Simulation summary

According to LAK, CaGaAlS4 [P4/nbm, #125] has a calculated lowest direct band-gap energy E_dir of 3.500 eV.
At the r2SCAN level, SrTa2O6 [C2/m] (remark: without LO-TO splitting) shows a maximum zone-center phonon frequency (no LO-TO splitting) of 859 cm^-1.
According to HSE06, Nb6RhAu [Pm-3] (remark: doubtful: it includes the strain energy of another functional's geometry) has a formation enthalpy of -0.26 eV per atom.
According to GW (G₀W₀@r²SCAN), Cd5ZnSe6 [P3m1, #156] has a calculated lowest direct band-gap energy E_dir of 1.514 eV.
According to PBEsol, Sr2Ag [I4/mmm] has a calculated bandgap of 0.00 eV.
At the r2SCAN level, CdZnGe2As4 [I-4, #82] shows an atomic volume of 23.9 A^3/atom.
According to PET-MAD-S 1.6 (machine-learned potential), Sr2PdZnN [P4/mmm] has a bulk elastic modulus of 62 GPa.
As measured, ZnSiO3 (amorphous) has a refractive index of 1.65 (at 589 nm). According to G0W0+BSE, ZnSiO3 [Amm2, #38] has a binding energy of the lowest zero-momentum exciton of 0.803 eV and a n(589 nm) with excitonic effects of 1.623.
At the PBEsol level, CuAu-type InGaAs2 (+2% [001] uniaxial strain) shows an energy difference ΔE with respect to the unstrained lattice of 1.909 meV atom⁻¹ and a uniaxial tensile stress (negative in compression) of 1.266 GPa.
According to r2SCAN, BaGa4Zn3 [P4/mmm, #123] has a crystallographic density D_x of 6.291 g/cc, a nearest-neighbor distance averaged over all atoms of 2.711 Å, a unit cell dimension a of 4.451 Å, a c-axis length of 8.159 Å and a mean distance between the Zn site and its first-shell neighbors of 2.621 Å.
At the HSE06 level, TiSi2C3 [P3m1, #156] shows an atomic volume of 11.2 A^3/atom.
At the PBEsol level, Ga2CS [P-4m2] (remark: doubtful: the gap is so narrow that the bands may be inverted) shows an electron effective mass of 0.26 m_e.